First-principles data

crystal; symmetry; system; theory; remark; Fermi-contact hyperfine coupling a for silicon-29 [MHz]; axial component b of the ²⁹Si hyperfine tensor (A∥ = a + 2b) [MHz]
β-N₄Si₃; -; substitutional Zn on the Si site (Zn_Si), charge 0, spin 1, about Cs symmetry, nucleus: Si with 4 N at 1.72 to 1.75 Å, 1.75 Å from the atom with the most spin, mean of 2 alike; r2SCAN on HSE06 geometries; the isotropic part lacks core polarization; 14.2; 0.14
diamond cubic Si; -; Sc in an interstitial position (Scᵢ), charge 0, spin 3/2, about Td symmetry, nucleus: Si with 4 Si at 2.32 to 2.35 Å, 4.82 Å from the atom with the most spin, mean of 4 alike; r2SCAN on HSE06 geometries; "the ground state is unsure; sensitive to the k-mesh; the isotropic part lacks core polarization"; -6.61; 0.21
α-quartz O₂Si; No. 154; Ge-Ge pair (Ge_Si–Ge_Si), charge -1, spin 1/2, about C1 symmetry, nucleus: Si with 4 O at 1.58 to 1.63 Å, 3.2 Å from the atom with the most spin; r2SCAN on HSE06 geometries; "this charge is never the stable one; the isotropic part lacks core polarization"; -21.0; -1.02
4H-CSi; -; substitutional B on the Si site (B_Si), 4H polytype, charge 0, spin 1/2, on the hexagonal site of Si, about Cs symmetry, nucleus: Si with 4 C at 1.86 to 1.89 Å, 1.86 Å from the atom with the most spin, mean of 2 alike; DD-PBE0 on HSE06 geometries; the isotropic part lacks core polarization; 24.5; 0.58